Calculated properties

Nb3GeS4O in P-6m2 by LAK (remark: doubtful: it includes the strain energy of another functional's geometry) -> formation energy per atom -0.69 eV/atom
lead cadmium selenide (PbCdSe₂) in Pmn2₁, orthorhombic by WC -> formation energy per atom -0.46 eV/atom
Mn-Co-Ni-Al compound MnCo₄Ni₁₁Al₄ in P4/mmm, tetragonal by GGA-PBE -> formation energy per atom -0.30 eV/atom
Ag1 C1 Li1 O3 in P1, triclinic, P1 ordering, 67% unlike pairs by PBE+D3 (remark: doubtful: it includes the strain energy of another functional's geometry) -> formation energy per atom -1.32 eV/atom